First-principles data

| crystal | system | theory | remark | quadrupole coupling C_Q of ¹⁷O [MHz] | field-gradient asymmetry η |
|---|---|---|---|---|---|
| reduced-density amorphous InGaZnO₄ (ρ = 4.75 g cm⁻³) | O atom (bonded to 1 In and 2 Zn; 3.16 Å from the defect) at interstitial H (charge -1; as H on metal; nearest metals Zn at 1.7 Å, In at 2.2 Å, In at 2.2 Å, Ga at 2.9 Å and In at 3.3 Å) | r²SCAN | such values missed their lab check; a learned potential made the glass; usually not the lowest form at this charge; includes a lasting rearrangement of the glass | 5.24 | 0.23 |
| In₂O₃ in the amorphous state | O atom (bonded to 3 In; to 4 In without the defect; 2.03 Å from the defect) at an O vacancy (charge +2; the missing O was bonded to 3 In; nearest metals In at 2.1 Å, In at 2.5 Å, In at 3.3 Å, In at 3.4 Å and In at 3.5 Å) | r²SCAN | such values missed their lab check; a learned potential made the glass; includes a lasting rearrangement of the glass; the sign means little, as η is near 1 | 3.78 | 1 |